Simulation summary

Compound  Case  Functional  Remark  Result
SiOCH, modeled as methylated amorphous SiO2 with 2.8 Si-CH3 and 1.4 OH per nm²  full inhibitor layer of acetylacetone (enol) (bound by Hacac + OH* → C5H7O2* + H2O), 1.45 nm² supercell, coverage of 0.7 molecules/nm²  r²SCAN+rVV10  another form might fill its gaps; one patch of a glass that a learned potential made; the slab may have a lower form; this layer may not form  energy of the highest occupied electronic state of the slab with respect to the vacuum level -6.47 eV; E_LUMO of the slab relative to E_vac -2.59 eV
(111) surface of silicon with every outermost atom terminated by a single hydrogen atom  etch step (*Si)GeH2F + HF(g) + H2O(g) → *SiH + GeH2F2(g) + H2O(g) (HF breaking the last Ge-Si back bond, with H2O as the proton's relay), 1.15 nm² surface cell  r²SCAN+rVV10  its k-points omit Γ, so the gap may be too wide  vacuum-aligned HOMO level of the starting slab -5.24 eV; vacuum-aligned LUMO level of the starting slab -3.81 eV; highest occupied energy level of the slab relative to vacuum after the reaction step and removal of any gaseous product -5.05 eV